P bound to the Ti vacancy in TiSi2 (space group Cmcm, orthorhombic) (phosphorus with 8 Si in its first coordination shell) was studied in r2SCAN, where its lowest of the three local vibrational mode energies of P (host atoms fixed) equals 28 meV, its second-lowest of the three local vibrational mode energies of P (host atoms fixed) equals 28 meV and its highest P vibrational frequency ħω in the rigid-lattice approximation equals 43 meV.